{"formula": "silica", "sg": "P6_322", "case": "substitutional Ga on the Si site (GaSi), 1-in-12 replacement", "xc": "DFT (PBE)", "cell spin magnetic moment [Bohr magnetons]": 0.999, "maximum atom-resolved spin moment [Bohr magnetons]": 0.135}
{"formula": "WVS2Se2", "sg": "P3m1", "case": "neutral O interstitial (O_i), periodic cell with 24 atoms", "xc": "r2SCAN+rVV10", "cell spin magnetic moment [Bohr magnetons]": 1.576, "maximum atom-resolved spin moment [Bohr magnetons]": 0.699}